Computed values

- the aqueous cleavage of the In-O bond of In(OH)2(H2O)-OZn(OH)(H2O)2 (a cluster model of an oxide of In, Ga, Zn or Sn, such as IGZO or ITO) by H2O2 (keeping its O-O bond), 3 further explicit waters, etchant at 1 mol/L, a path on which the metal first binds the new group: ωB97M-V/SMD//B3LYP-D4 (remark: this method missed its lab check; the change with temperature is unreliable; the metal has fewer neighbors than in many solids, so may react far more easily than its film; the metal may hold too few waters; ωB97M-V's barriers on metals are below measured ones; forms with a further bridge, which can be much lower, were left out) Gibbs free energy of activation ΔG‡ at 80 °C for the greatest climb from the reactants or any previously reached minimum 49.6 kJ/mol, decadic logarithm of the Eyring–Polanyi rate per bond in s⁻¹ at 80 °C with etchant at 1 mol dm⁻³ 5.5
- aqueous cleavage of the Sn-O bond of Sn(OH)3-OZn(OH)(H2O)2 (a cluster model of an oxide of In, Ga, Zn or Sn, such as IGZO or ITO) by acid hydrolysis with H3O⁺, 1 M etchant, +3 explicit H2O, hydrolytic cleavage: ωB97M-V/SMD//B3LYP-D4 (remark: this method missed its lab check; the change with temperature is unreliable; the metal has fewer neighbors than in many solids, so may react far more easily than its film; the metal may hold too few waters; ωB97M-V's barriers on metals are below measured ones; forms with a further bridge, which can be much lower, were left out) Gibbs free energy of activation ΔG‡ at 80 °C for the greatest climb from the reactants or any previously reached minimum 76.8 kJ/mol, decadic logarithm of the Eyring–Polanyi rate per bond in s⁻¹ at 80 °C with etchant at 1 mol dm⁻³ 1.5, Gibbs free energy of activation ΔG‡ at 160 °C for the greatest climb from the reactants or any previously reached minimum 78.1 kJ/mol, decadic logarithm of the Eyring–Polanyi rate per bond in s⁻¹ at 160 °C with etchant at 1 mol dm⁻³ 3.5
- breaking of the Si-N bond by H$_{2}$F$_{3}$⁻(aq) in SiN_x modeled as the cluster Si(NH$_{2}$)$_{3}$-NHSiH$_{3}$, associative pathway, 3 additional explicit waters, etchant concentration 1 mol/L: ωB97M-V/SMD//B3LYP-D4 (remark: this method missed its lab check; the change with temperature is unreliable; probably overstates the barrier, as another protonated group would leave first; ωB97M-V's Si-N barriers are far below those from measured etch rates) Gibbs free energy of activation ΔG‡ at 80 °C for the greatest climb from the reactants or any previously reached minimum 40.2 kJ/mol, decadic logarithm of the Eyring–Polanyi rate per bond in s⁻¹ at 80 °C with etchant at 1 mol dm⁻³ 6.9
- aqueous Si(SiH$_{3}$)$_{3}$–F + H2O reaction (Si–F cleavage, cluster model of Si following a halogen etch), 6 additional explicit water molecules, pure water, associative mechanism: ωB97M-V/SMD//B3LYP-D4 (remark: this method missed its lab check; the change with temperature is unreliable) Gibbs free energy of activation ΔG‡ at 80 °C for the greatest climb from the reactants or any previously reached minimum 72.7 kJ/mol, log10 of the Eyring rate constant per bond (s⁻¹) in pure water at 80 °C 2.1, Gibbs free energy of activation ΔG‡ at 160 °C for the greatest climb from the reactants or any previously reached minimum 87.9 kJ/mol, log10 of the Eyring rate constant per bond (s⁻¹) in pure water at 160 °C 2.4
- the aqueous cleavage of the Si-O bond of Si(C2H5)(OH)2-OSiH3 (a cluster model of a low-k film or a silane's monolayer) by HF with H3O⁺, 3 further explicit waters, etchant at 1 mol/L, its parts already together, associative path: ωB97M-V/SMD//B3LYP-D4 (remark: this method missed its lab check; the change with temperature is unreliable) Gibbs free energy of activation ΔG‡ at 80 °C for the greatest climb from the reactants or any previously reached minimum 74.5 kJ/mol, log10 k (Eyring, per bond, k in s⁻¹, 80 °C, 1 M preassociated etchant) 1.8
- Si(OH)$_{3}$-OGe(OH)$_{3}$ + HF$_{2}$⁻ reaction (aqueous, Si-O cleavage, SiGe oxide cluster model), associative pathway, 3 additional explicit waters, etchant concentration 1 mol/L: ωB97M-V/SMD//B3LYP-D4 (remark: this method missed its lab check; the change with temperature is unreliable) Gibbs free energy of activation ΔG‡ at 80 °C for the greatest climb from the reactants or any previously reached minimum 56.1 kJ/mol, decadic logarithm of the Eyring–Polanyi rate per bond in s⁻¹ at 80 °C with etchant at 1 mol dm⁻³ 4.6
- NH$_{3}$-facilitated water attack on cluster-modeled SiO$_{2}$ (Si(OSiH$_{3}$)$_{2}$(OH)-OSiH$_{3}$) with Si-O bond rupture in an aqueous medium, associative pathway, 3 additional explicit waters, etchant concentration 1 mol/L: ωB97M-V/SMD//B3LYP-D4 (remark: this method missed its lab check; the change with temperature is unreliable) Gibbs free energy of activation ΔG‡ at 80 °C for the greatest climb from the reactants or any previously reached minimum 71.0 kJ/mol, decadic logarithm of the Eyring–Polanyi rate per bond in s⁻¹ at 80 °C with etchant at 1 mol dm⁻³ 2.4
- aqueous Ge–Sn oxidation reaction between H$_{2}$O$_{2}$ and the Ge(OH)$_{3}$–SnH$_{3}$ molecular cluster model of GeSn, with 3 extra water molecules treated explicitly, 1 mol L⁻¹ etchant, oxidation via a multistep mechanism: ωB97M-V/SMD//B3LYP-D4 (remark: this method missed its lab check; the change with temperature is unreliable; probably too high, as this functional overestimates saddles with a long O-O bond) Gibbs free energy of activation ΔG‡ at 80 °C for the greatest climb from the reactants or any previously reached minimum 140.8 kJ/mol, decadic logarithm of the Eyring–Polanyi rate per bond in s⁻¹ at 80 °C with etchant at 1 mol dm⁻³ -8.0
- aqueous cleavage of the Ge-Si bond of Ge(OSiH3)3-SiH3 (a cluster model of SiGe under its native oxide) by water, 3 additional explicit water molecules, pure water, direct pathway without an adduct: ωB97M-V/SMD//B3LYP-D4 (remark: this method missed its lab check; the change with temperature is unreliable; ωB97M-V's barriers for Ge and SiGe are far above those from measured etch rates) Gibbs free energy of activation ΔG‡ at 80 °C for the greatest climb from the reactants or any previously reached minimum 192.9 kJ/mol, log10 of the Eyring rate constant per bond (s⁻¹) in pure water at 80 °C -15.7, Gibbs free energy of activation ΔG‡ at 160 °C for the greatest climb from the reactants or any previously reached minimum 206.5 kJ/mol, log10 of the Eyring rate constant per bond (s⁻¹) in pure water at 160 °C -11.9
- aqueous cleavage of the Si-H bond of SiH(SiH3)2-H (a cluster model of silicon) by HF with HCl, explicit solvation by 3 extra waters, 1 molar etchant in preassociated form, direct channel, not via an adduct: ωB97M-V/SMD//B3LYP-D4 (remark: this method missed its lab check; the change with temperature is unreliable) Gibbs free energy of activation ΔG‡ at 80 °C for the greatest climb from the reactants or any previously reached minimum 105.3 kJ/mol, log10 k (Eyring, per bond, k in s⁻¹, 80 °C, 1 M preassociated etchant) -2.7
- the aqueous cleavage of the Si-O bond of Si(CH3)(OH)2-OSiH3 (a cluster model of a low-k organosilicate) by HF with H3O⁺, 3 further explicit waters, etchant at 1 mol/L, its parts already together, associative path: ωB97M-V/SMD//B3LYP-D4 (remark: this method missed its lab check; the change with temperature is unreliable) Gibbs free energy of activation ΔG‡ at 80 °C for the greatest climb from the reactants or any previously reached minimum 73.8 kJ/mol, log10 k (Eyring, per bond, k in s⁻¹, 80 °C, 1 M preassociated etchant) 2.0
- Al–N bond-breaking reaction with two HF in aqueous etching of AlN, modeled by the Al(OH)$_{2}$(H$_{2}$O)-NHAl(OH)$_{2}$(H$_{2}$O) cluster, 1 M pre-complexed etchant, +3 explicit H2O, new metal-ligand bond forms first: ωB97M-V/SMD//B3LYP-D4 (remark: this method missed its lab check; the change with temperature is unreliable; rough, as its top isn't a saddle; the metal has fewer neighbors than in many solids, so may react far more easily than its film; the metal may hold too few waters; ωB97M-V's barriers on metals are below measured ones; forms with a further bridge, which can be much lower, were left out) Gibbs free energy of activation ΔG‡ at 80 °C for the greatest climb from the reactants or any previously reached minimum 58.3 kJ/mol, log10 k (Eyring, per bond, k in s⁻¹, 80 °C, 1 M preassociated etchant) 4.2
- aq. HO$_{2}$⁻ oxidation of GeH$_{2}$(OH)-SnH$_{3}$ (Ge-Sn bond, cluster model for GeSn), microsolvated by 3 additional waters, 1 mol/L etchant, concerted oxidation: ωB97M-V/SMD//B3LYP-D4 (remark: this method missed its lab check; the change with temperature is unreliable) Gibbs free energy of activation ΔG‡ at 80 °C for the greatest climb from the reactants or any previously reached minimum 77.5 kJ/mol, decadic logarithm of the Eyring–Polanyi rate per bond in s⁻¹ at 80 °C with etchant at 1 mol dm⁻³ 1.4
- the aqueous cleavage of the Ge-F bond of [GeF5-F]²⁻ by water, 3 further explicit waters, in pure water, dissociative path: ωB97M-V/SMD//B3LYP-D4 (remark: this method missed its lab check; the change with temperature is unreliable; continuum solvation is poor at so high a charge) Gibbs free energy of activation ΔG‡ at 80 °C for the greatest climb from the reactants or any previously reached minimum 101.8 kJ/mol, log10 of the Eyring rate constant per bond (s⁻¹) in pure water at 80 °C -2.2, Gibbs free energy of activation ΔG‡ at 160 °C for the greatest climb from the reactants or any previously reached minimum 113.6 kJ/mol, log10 of the Eyring rate constant per bond (s⁻¹) in pure water at 160 °C -0.7
- aqueous cleavage of the Si-H bond of Si(OSiH3)3-H (a cluster model of silicon's native oxide) by water (helped by H3PO4), associative pathway, 3 additional explicit waters, etchant concentration 1 mol/L: ωB97M-V/SMD//B3LYP-D4 (remark: this method missed its lab check; the change with temperature is unreliable) Gibbs free energy of activation ΔG‡ at 80 °C for the greatest climb from the reactants or any previously reached minimum 125.6 kJ/mol, decadic logarithm of the Eyring–Polanyi rate per bond in s⁻¹ at 80 °C with etchant at 1 mol dm⁻³ -5.7, Gibbs free energy of activation ΔG‡ at 160 °C for the greatest climb from the reactants or any previously reached minimum 142.8 kJ/mol, decadic logarithm of the Eyring–Polanyi rate per bond in s⁻¹ at 160 °C with etchant at 1 mol dm⁻³ -4.3
- P-O bond-breaking step in PSG wet etching by aqueous OH⁻ (cluster model PO(OH)$_{2}$-OSi(OH)$_{3}$), reactants plus 3 explicit H2O, etchant conc. 1 M, direct non-adduct route: ωB97M-V/SMD//B3LYP-D4 (remark: this method missed its lab check; the change with temperature is unreliable) Gibbs free energy of activation ΔG‡ at 80 °C for the greatest climb from the reactants or any previously reached minimum 124.9 kJ/mol, decadic logarithm of the Eyring–Polanyi rate per bond in s⁻¹ at 80 °C with etchant at 1 mol dm⁻³ -5.6
- OH⁻-induced rupture of the Si–F bond of SiH$_{3}$-F in aqueous media, associative pathway, 3 additional explicit waters, etchant concentration 1 mol/L: ωB97M-V/SMD//B3LYP-D4 (remark: this method missed its lab check; the change with temperature is unreliable; rough, as its top isn't a saddle) Gibbs free energy of activation ΔG‡ at 80 °C for the greatest climb from the reactants or any previously reached minimum 38.2 kJ/mol, decadic logarithm of the Eyring–Polanyi rate per bond in s⁻¹ at 80 °C with etchant at 1 mol dm⁻³ 7.2
- acid hydrolysis of the Si–N bond in the silicon nitride cluster model Si(NH$_{2}$)(OH)$_{2}$-N(SiH$_{3}$)$_{2}$ by H$_{3}$O⁺ in aqueous solution, associative pathway, 3 additional explicit waters, etchant concentration 1 mol/L: ωB97M-V/SMD//B3LYP-D4 (remark: this method missed its lab check; the change with temperature is unreliable; ωB97M-V's Si-N barriers are far below those from measured etch rates) Gibbs free energy of activation ΔG‡ at 80 °C for the greatest climb from the reactants or any previously reached minimum 43.5 kJ/mol, decadic logarithm of the Eyring–Polanyi rate per bond in s⁻¹ at 80 °C with etchant at 1 mol dm⁻³ 6.4, Gibbs free energy of activation ΔG‡ at 160 °C for the greatest climb from the reactants or any previously reached minimum 62.6 kJ/mol, decadic logarithm of the Eyring–Polanyi rate per bond in s⁻¹ at 160 °C with etchant at 1 mol dm⁻³ 5.4
- the aqueous cleavage of the Ge-Si bond of GeH(GeH3)(SiH3)-SiH3 (a cluster model of SiGe) by OH⁻, 3 further explicit waters, etchant at 1 mol/L, direct path with no adduct: ωB97M-V/SMD//B3LYP-D4 (remark: this method missed its lab check; the change with temperature is unreliable; ωB97M-V's barriers for Ge and SiGe are far above those from measured etch rates) Gibbs free energy of activation ΔG‡ at 80 °C for the greatest climb from the reactants or any previously reached minimum 136.8 kJ/mol, decadic logarithm of the Eyring–Polanyi rate per bond in s⁻¹ at 80 °C with etchant at 1 mol dm⁻³ -7.4
- the aqueous cleavage of the Si-O bond of Si(OH)3-OGa(OH)2(H2O) (a cluster model of a silicate of Ga) by water, 3 further explicit waters, in pure water, associative path: ωB97M-V/SMD//B3LYP-D4 (remark: this method missed its lab check; the change with temperature is unreliable; the metal has fewer neighbors than in many solids, so may react far more easily than its film; the metal may hold too few waters; forms with a further bridge, which can be much lower, were left out) Gibbs free energy of activation ΔG‡ at 80 °C for the greatest climb from the reactants or any previously reached minimum 77.9 kJ/mol, log10 of the Eyring rate constant per bond (s⁻¹) in pure water at 80 °C 1.3, Gibbs free energy of activation ΔG‡ at 160 °C for the greatest climb from the reactants or any previously reached minimum 89.6 kJ/mol, log10 of the Eyring rate constant per bond (s⁻¹) in pure water at 160 °C 2.1
- cleavage of the Sc–O bond by HF in water for the ScF$_{2}$(H$_{2}$O)-OSc(OH)$_{2}$(H$_{2}$O) cluster model of Sc$_{2}$O$_{3}$, 3 additional explicit waters, etchant concentration 1 mol/L, via initial coordination of the entering group to the metal: ωB97M-V/SMD//B3LYP-D4 (remark: this method missed its lab check; the change with temperature is unreliable; rough, as its top isn't a saddle; the metal has fewer neighbors than in many solids, so may react far more easily than its film; the metal may hold too few waters; ωB97M-V's barriers on metals are below measured ones; forms with a further bridge, which can be much lower, were left out) Gibbs free energy of activation ΔG‡ at 80 °C for the greatest climb from the reactants or any previously reached minimum 54.2 kJ/mol, decadic logarithm of the Eyring–Polanyi rate per bond in s⁻¹ at 80 °C with etchant at 1 mol dm⁻³ 4.8
- the aqueous cleavage of the Si-O bond of Si(OH)-O at a corner of the cube Si8O12, whose other corners bear H (a cluster model of SiO2) by water, 3 further explicit waters, in pure water, associative path: ωB97M-V/SMD//B3LYP-D4 (remark: this method missed its lab check; the change with temperature is unreliable) Gibbs free energy of activation ΔG‡ at 80 °C for the greatest climb from the reactants or any previously reached minimum 108.4 kJ/mol, log10 of the Eyring rate constant per bond (s⁻¹) in pure water at 80 °C -3.2, Gibbs free energy of activation ΔG‡ at 160 °C for the greatest climb from the reactants or any previously reached minimum 123.8 kJ/mol, log10 of the Eyring rate constant per bond (s⁻¹) in pure water at 160 °C -2.0
- aqueous cleavage of the Si-Cl bond of Si(OSiH3)2(OH)-Cl (a cluster model of SiO2 with leftover Cl) by HF, associative pathway, 3 additional explicit waters, etchant concentration 1 mol/L: ωB97M-V/SMD//B3LYP-D4 (remark: this method missed its lab check; the change with temperature is unreliable) Gibbs free energy of activation ΔG‡ at 80 °C for the greatest climb from the reactants or any previously reached minimum 56.0 kJ/mol, decadic logarithm of the Eyring–Polanyi rate per bond in s⁻¹ at 80 °C with etchant at 1 mol dm⁻³ 4.6
- aqueous reaction of the OH⁻ ion with BF$_{2}$-OSi(OH)$_{3}$ (a model cluster for borosilicate glass) that breaks the B–O bond, associative pathway, 3 additional explicit waters, etchant concentration 1 mol/L: ωB97M-V/SMD//B3LYP-D4 (remark: this method missed its lab check; the change with temperature is unreliable; rough, as its top isn't a saddle) Gibbs free energy of activation ΔG‡ at 80 °C for the greatest climb from the reactants or any previously reached minimum 94.2 kJ/mol, decadic logarithm of the Eyring–Polanyi rate per bond in s⁻¹ at 80 °C with etchant at 1 mol dm⁻³ -1.1